r²SCAN+rVV10 predicts that the reaction HfCl4 → HfCl3* + Cl* at a full inhibitor layer of butanal (bound by butanal → C4H7O* + ½ H2; 4.0 per nm²), less one molecule per cell, on pristine W(110) (1.48 nm² supercell) has a length of the reacting Hf–Cl bond in the transition-state structure of 2.70 angstrom and a length of the reacting Cl–W bond in the transition-state structure of 2.48 angstrom.